Computed values

an isolated pair of neutral In and Ba atoms (lowest electronic state found, head-on collision, by centre-of-mass energy) was studied in scalar-relativistic PBE0 (remark: not checked against measurements), where its distance of closest approach (at 1 eV) equals 2.465 Å, its distance of closest approach (at 3 eV) equals 2.258 Å, its distance of closest approach (at 10 eV) equals 1.933 Å, its distance of closest approach (at 30 eV) equals 1.616 Å, its distance of closest approach (at 100 eV) equals 1.274 Å and its distance of closest approach (at 300 eV) equals 1.003 Å.
An In atom (with a share of the trapped electrons; neighbours O at 2.11, 2.11, 2.14 and 2.33 Å; nearest metal In at 3.01 Å; 2.08 Å from the defect) at an O vacancy (charge 0; the missing O was bonded to 4 In; nearest metals In at 1.9 Å, In at 2.1 Å, In at 2.3 Å, In at 2.3 Å and In at 3.4 Å) in amorphous 10:1:1 indium-gallium-zinc oxide was studied in HSE06 ΔSCF on r2SCAN geometries (remark: not checked against measurements; a learned potential made the glass), where its core-level In 3d binding-energy shift (relative to its element's mean in the defect-free film) equals -0.20 eV.
Within scalar-relativistic PBE0, an isolated pair of neutral C and Re atoms (lowest electronic state found, head-on collision, by centre-of-mass energy) (remark: not checked against measurements; lacks spin-orbit coupling, which matters here) is found to have a distance of closest approach (at 1 eV) of 1.305 Å, a distance of closest approach (at 3 eV) of 1.269 Å, a distance of closest approach (at 10 eV) of 1.179 Å, a distance of closest approach (at 30 eV) of 1.038 Å and a distance of closest approach (at 100 eV) of 0.838 Å.
gaseous B(CF3) (name: (trifluoromethyl)boron) was studied in ωB97M-V//ωB97X-D3(BJ), where its ground-state spin multiplicity equals 1.